Calculated properties

| Compound | Symmetry | Theory | Result |
|---|---|---|---|
| tetragonal Ca3MgTe4 | I4/mmm, No. 139 | r2SCAN meta-GGA | shear modulus G 27 GPa; Young's modulus 67 GPa |
| cubic Y3AlBr3(100) slab | Pm-3m, No. 221 | r2SCAN meta-GGA | energy of hydrogen adsorption with the regularized-restored SCAN (r²SCAN) functional -0.32 eV |